First-principles data

Calculations on a (110)-oriented scandium trialuminide surface [Pm-3m] (outer planes as cut: Al2/AlSc/Al2/AlSc at depths of 0.0/1.4/2.9/4.3 Å) with rev-vdW-DF2 (remark: not checked against measurements) yield a workfunction of 4.21 eV.
Calculations on hafnium lead carbide MAX phase with DFT-PBEsol (remark: not checked against measurements) yield an electron-phonon coupling constant λ of 0.362, a λ_tr (∥ a) of 0.386, a λ_tr,c of 0.373 and an ω_log of 15.9 meV.
With DD-r2SCAN, we obtain for a Co_Zn center in B4 zinc oxide (in its lowest form at each charge) (remark: not checked against measurements) a lowest eigenvalue of the elastic dipole tensor in charge state 0 (positive for lattice expansion) of 0.3 eV, an intermediate principal elastic dipole component, charge 0 (sign convention: positive = expansive) of 0.5 eV and a maximum eigenvalue of the elastic dipole tensor P_ij for q = 0 (positive = expansive) of 0.5 eV.
With DFT (r2SCAN), we obtain for an In atom (bonded to 5 O; to 6 O without the defect; 2.54 Å from the defect) at an O vacancy (charge +2; the missing O was bonded to 4 In; nearest metals In at 2.3 Å, In at 2.3 Å, In at 2.5 Å, In at 2.6 Å and Ga at 3.7 Å) in a-In–Ga–Zn–O with cation ratio In:Ga:Zn = 4:1:1 (remark: not checked against measurements; a learned potential made the glass; without the cell's charged background, about 0.2 eV higher per unit of positive charge; with the core hole its sign may differ) an initial-state In 1s core-level binding energy shift relative to the In average in the defect-free film of 0.33 eV and an In 1s binding energy shift in the initial-state approximation, relative to the same atom without the defect of 0.53 eV.
With DFT (r2SCAN), we obtain for an O atom (bonded to 1 In and 2 Ga; 3.52 Å from the defect) at an O vacancy holding one H (charge +1; as H on metal; the missing O was bonded to 2 In and 1 Ga; nearest metals Ga at 1.9 Å, In at 2.4 Å, In at 2.9 Å, Zn at 3.3 Å and Zn at 4.0 Å) in amorphous InGaZnO4 of low density (4.75 g/cm³) (remark: such values missed their lab check; a learned potential made the glass) a ¹⁷O NMR quadrupolar coupling parameter C_Q of 5.14 MHz and an EFG asymmetry parameter η of 0.57.
Calculations on acetone adsorbed on dried amorphous SiO2, with strained, exposed Si and 1.4 free OH per nm² (coverage 0.69 per nm², reacted: its O on 1 Si, 1 of its C on 1 O, inserted into a surface bond, and in the surface 1 Si-O bond opened) with RPBE-D3//r2SCAN+rVV10 (remark: the same calculation in r2SCAN+rVV10 missed its lab check; one small patch, and a learned potential made the glass; the surface is metastable, as it has a lower form; other products may be lower) yield an adsorption energy of the reacted state relative to the gas-phase molecule (negative if exothermic) of -1.77 eV.
With HSE06 on r2SCAN geometries, we obtain for an O atom (bonded to 2 Ga and 1 Zn; 3.19 Å from the defect) at interstitial H (charge -1; as a hydroxyl; nearest metals Ga at 2.5 Å, In at 2.7 Å, Ga at 2.8 Å, In at 3.0 Å and Zn at 3.1 Å) in a-In–Ga–Zn–O with cation ratio In:Ga:Zn = 1:1:2 (remark: such values missed their lab check; a learned potential made the glass; the structure isn't a minimum in HSE06; metals trap two of the electrons, and in HSE06 such forms are almost never as stable as charge +1; includes a lasting rearrangement of the glass) a ¹⁷O NMR quadrupolar coupling parameter C_Q of 6.26 MHz.
With r2SCAN+rVV10, we obtain for a vacancy on the O sublattice at the 180° ferroelectric domain wall on (100) in polar orthorhombic (Pca2₁) HfO2 (with the tetragonal pattern reversed and the polar layers in register, charge 0, defect at (0.25, 0.75, 0.25) of the non-polar parent's cell, 3-fold O site, one defect per 51 Å² of wall, wall moving with oxygen crossing the cation plane) (remark: not checked against measurements; the wall slides freely from some places) an overall activation energy for the domain wall to cross the defect, easier direction of 0.416 eV and a ΔE_barrier for the DW to pass the defect, overall, harder direction of 0.443 eV.
With PBE0-D3(BJ), we obtain for gaseous TaF5(NHMe2) a shortest centre–ligand Ta–F bond length of 1.854 Å, a maximum Ta-F distance between the central atom and its ligands of 1.887 Å, a r(Ta-N) between the central atom and the ligand of 2.325 Å, a q_IAO of the central Ta of 2.19 e and a Bader partial charge on the Ta centre of 3.25 e.
Calculations on a Mo_i center in alpha-gallium nitride (in its lowest form at each charge) with hybrid DFT (HSE06) (remark: not checked against measurements) yield a relaxation volume (charge state +2, electron reservoir at the VBM) of 17.7 Å^3, a ΔV_rel (q = +2, E_F = E_C) of 29.9 Å^3, a dE_f/dε_∥ ((001) biaxial strain, tension positive, charge state +2, E_F = E_VBM) of -423 meV/%, a dE_f/dε for uniaxial stress ∥ [100] (ε > 0 in tension, q = +2, E_F = E_VBM, min. over orientations) of -185 meV/% and a max. dE_f/dε over orientations (uniaxial stress ∥ [100], tensile ε > 0, q = +2, E_F = E_VBM) of -123 meV/%.
Calculations on O vacancy in the vicinity of the a-SiO2/a-Al2O3 interface (1.2 Å into the amorphous Al2O3 from interface 2, at a site bonded to 2 Al) with hybrid DFT (HSE06) (remark: one site in one model; includes a wider rearrangement of the stack; not converged with the cell's size; a lower structure may be missing; this method missed its lab check; includes rebonding) yield a ΔQ (+2/0) of 21.7 amu^½ Å.
Calculations on Co(CH2CCH2)(CO)3* → Co(CH2CCH2)(CO)2* + CO* on Co(0001) with harmonic transition-state theory on rev-vdW-DF2 (remark: this method missed its lab check on barriers) yield a log10(k_1/s⁻¹), forward step, T = 200 °C of 11.8, a log10(k_1/s⁻¹), forward step, T = 300 °C of 12.1, a log10(k_1/s⁻¹), forward step, T = 400 °C of 12.3 and a log10 of the reverse rate coefficient in s⁻¹ per surface site at 300 °C, for unit coverages of the reacting species of 9.1.
Calculations on the vapor-phase ligand metathesis of InCl3 with Al(CH3)3 giving In(CH3)Cl2 and Al(CH3)2Cl with ωB97M-V//ωB97X-D3(BJ) (remark: not checked against measurements) yield a 298 K reaction enthalpy of -72.4 kJ mol⁻¹, a molar Gibbs energy change on reaction at 100 °C and a pressure of 1 bar of -79.4 kJ mol⁻¹, a molar Gibbs energy change on reaction at 200 °C and a pressure of 1 bar of -81.3 kJ mol⁻¹, a molar Gibbs energy change on reaction at 300 °C and a pressure of 1 bar of -83.2 kJ mol⁻¹ and a molar Gibbs energy change on reaction at 400 °C and a pressure of 1 bar of -85.0 kJ mol⁻¹.
Calculations on the metal with the most spin at an O vacancy holding one H (charge 0; with one electron trapped on metals) in gallium zinc oxide (amorphous, 1 Ga per 2 Zn) with HSE06 on r2SCAN geometries (remark: not checked against measurements; a learned potential made the glass; this method's Ga and In couplings were 30 to 70% too small in two measured radicals; the isotropic part lacks core polarization; such forms are almost never the stable ones; some sites may ionize in a larger cell) yield an isotropic ⁶⁹Ga hyperfine coupling (mean over 8 sites where that is Ga) of 2168 MHz, an isotropic ⁶⁹Ga hyperfine coupling (lowest of 8 sites where that is Ga) of 1173 MHz, an isotropic ⁶⁹Ga hyperfine coupling (highest of 8 sites where that is Ga) of 3214 MHz and a scatter (1σ) of the isotropic ⁶⁹Ga hyperfine coupling (over 8 sites where that is Ga) of 720 MHz.
Calculations on the V_O–V_O pair in hafnon (hafnium silicate) (charge -3, spin 1/2, about C1 symmetry, nucleus: O with 1 Si at 1.71 Å and 2 Hf at 2.08 to 2.17 Å, 3.76 Å from the atom with the most spin) with DD-PBE0 on HSE06 geometries (remark: the sign means little, as η is near 1) yield a ¹⁷O quadrupolar coupling constant C_Q of 2.57 MHz.
With PBE0-D3(BJ), we obtain for gaseous Hf(MeCp)I3 an electric dipole moment of 4.36 D, a HOMO eigenvalue of -7.18 eV, a calculated ΔE_HOMO-LUMO of 5.01 eV, a ZPVE of 300.4 kJ mol⁻¹, a S⦵(298 K) of 508 J/(mol K) and a harmonic wavenumber of the strongest infrared band of 842 cm-1.
With transition-state theory on r2SCAN+rVV10, we obtain for the reaction Mo(PhEt)2 → C16H19Mo* + H* (by C-H scission; Mo(PhEt)2 = bis(ethylbenzene)molybdenum) at a full inhibitor layer of acetic acid (bound by AcOH → C2H3O2* + ½ H2; 7.4 per nm²) on clean (110) facet of W (1.48 nm² cell, gas at 10 Pa) (remark: not checked against measurements; a structure isn't fully relaxed; from a constrained structure, not a true saddle; the final products' energy is unknown; the inhibitors move aside, over an unknown barrier; with estimated vibrations) a common logarithm of the net per-site reaction rate in s⁻¹ at 150 °C, competition from other reactions ignored of -51.3, a common logarithm of the net per-site reaction rate in s⁻¹ at 250 °C, competition from other reactions ignored of -42.1 and a common logarithm of the net per-site reaction rate in s⁻¹ at 350 °C, competition from other reactions ignored of -35.8.
Calculations on gaseous MoO2(OH) (name: hydroxodioxomolybdenum) with ωB97X-D3(BJ) yield a ZPE correction of 0.521 eV, an ω_min (harmonic) of 126 cm-1 and a harmonic wavenumber of the highest-frequency mode of 3922 cm-1.
With DD-PBE0, we obtain for N on O's site in amorphous In-Zn oxide (In:Zn = 5:1) (at an O site originally bonded to Zn at 1.97 Å, Zn at 2.01 Å, In at 2.16 Å, In at 2.18 Å, Fermi level at the conduction band minimum, against ½N2 and ½O2) (remark: a learned potential made the glass; not checked against measurements, and a related check on crystals missed; one site in one model) an E^f (q = +1) of 5.32 eV and an E^f (q = -1) of 4.12 eV.
Calculations on clean AlN(10-10) with HSE06 ΔSCF on r2SCAN+rVV10 geometries (remark: its lab check passed, but had no case like this) yield an interior N 1s BE (depth ≈ 4 Å, vs. E_vac, one-point calibration to experiment) of 401.12 eV.
With LC-ωPBE-D3(BJ)/SMD//B3LYP-D4, we obtain for the aqueous cleavage of the Si-O bond of Si(OSiH3)F2-OSiH3 (a cluster model of SiO2) by water (helped by NH4⁺) (3 further explicit waters, etchant at 1 mol/L, associative path) (remark: this method missed its lab check; the change with temperature is unreliable) a log₁₀(k_TST/s⁻¹) per bond (80 °C, [etchant] = 1 M) of 2.4.
Calculations on the reaction BH3(g) → BH2* + H* (dissociative adsorption) at the two atoms of one dimer (bare Si and bare Si) on clean Si(001)-2×1 with one C atom at the nearest top-layer site of the same type, not bonded to the site (2.36 nm² cell) with r2SCAN+rVV10 (remark: this method missed its lab check on barriers) yield an E_a from the adsorbed state of 0.07 eV, a TS energy vs. separated reactants of -2.15 eV and a reverse activation barrier E_a(rev) of 0.04 eV.
With HISS + transition-state theory with r2SCAN prefactors, we obtain for two H sitting in one O vacancy of amorphous In-Ga-Zn oxide having In:Ga:Zn = 1:3:6 (mean over sites) (remark: a learned potential made the glass; not checked against measurements) a log10 of the hop rate (s⁻¹) for the lowest-barrier H jump between metal atoms, charge state 0, 100 °C of 1.7, a log10 of the hop rate (s⁻¹) for the lowest-barrier H jump between metal atoms, charge state 0, 250 °C of 4.9 and a log10 of the hop rate (s⁻¹) for the lowest-barrier H jump between metal atoms, charge state 0, 400 °C of 6.8.
Calculations on the gas-phase dissociation GeH3(tBu) → GeH2(tBu) + H with B2GP-PLYP-D3(BJ)//ωB97X-D3(BJ) (remark: not checked against measurements) yield a bond dissociation energy at 0 K of 3.52 eV.